DFT results

Within a calculation of the electrons' pair interaction (RPA screening on LDA's bands, with Morel-Anderson retardation), Zr4Pd2O (Fd-3m) is found to have a Coulomb pseudopotential μ* for a phonon energy of 25 meV of 0.17.
Within a calculation of the electrons' pair interaction (RPA screening on LDA's bands, with Morel-Anderson retardation), La₃Ir₂ (R3̄) is found to have a Coulomb pseudopotential μ* for a phonon energy of 25 meV of 0.12.
Within a calculation of the electrons' pair interaction (RPA screening on LDA's bands, with Morel-Anderson retardation), Ti₃Ge (I4̄) is found to have a Coulomb pseudopotential μ* for a phonon energy of 25 meV of 0.12.